Formula & Space group & System & measured & Functional & Remark & Result \\
\hline
BIn3As4 & Amm2 & - & - & MACE-MPA-0 (machine-learned potential) & - & ΔEf 0.03 eV per atom \\
Co3NiCu2 & Cm & -2% uniaxial strain along [010] & - & EAM (force field) & - & energy difference ΔE with respect to the unstrained lattice 2.874 meV per atom; longitudinal stress in uniaxial tension (+) or compression (−) -4.259 GPa \\
ScAlO3 & Cm & ε_biax = +1% in the (100) plane & - & rigid-ion Morse (force field) & - & energy difference ΔE with respect to the unstrained lattice 1.202 meV per atom; mean in-plane stress σ∥ (positive = tensile) 1.691 GPa \\
RbFeF3 & Pm-3m & - & RbFeF3 (phase not stated): saturation moment per atom = 0.103 μB (1.46 K, weak spontaneous moment) & LDA+U & not the ground state & net magnetic moment μ 0.00 μ_B/atom \\